| Compound | Symmetry | Case | Functional | PM-phase bandgap Eg in the DMFT calculation of optical spectra [eV] | R(5000 nm) from DMFT [%] | DMFT absorption coefficient at 5000 nm [per μm] | Ratio of DMFT to DFT optical spectral weight up to 0.5 eV [%] | Share of incident solar energy absorbed by a flat surface in DMFT [%] | Visible light transmittance of a 10 nm metal film (DMFT) [%] |
|---|---|---|---|---|---|---|---|---|---|
| Cs5Co9ZnAs10 | I-4 | double counting: fixed, bands: r2scan, kelvin: 600, wavelength: 5000 | r2SCAN+DMFT at 600 K with no U on the anions and a fixed double counting | 0.0 | 74 | 24.0 | 100 | 59 | 55 |